DFT results

Calculations on the reaction O-H* + Hf(MeCp)2Me2 → O-Hf(MeCp)2Me* + CH4 (Hf(MeCp)2Me2 = dimethylbis(methylcyclopentadienyl)hafnium) at a full inhibitor layer of acetylacetone (enol) (bound by Hacac + OH* → C5H7O2* + H2O; 3.3 per nm²), less one molecule per cell, on amorphous HfO2 with 6.7 OH per nm² (1.19 nm² cell) with ωB97M-V//r2SCAN+rVV10 (remark: not checked against measurements; a surface atom is drawn up, over an unknown barrier; an unconfirmed saddle; one patch of a glass that a learned potential made) yield a TS energy relative to separated reactants of 1.24 eV, an activation barrier relative to the adsorbed state of 2.06 eV and a shift of the transition-state energy by the inhibitor, inhibited less uninhibited surface, each at its best site of 1.67 eV.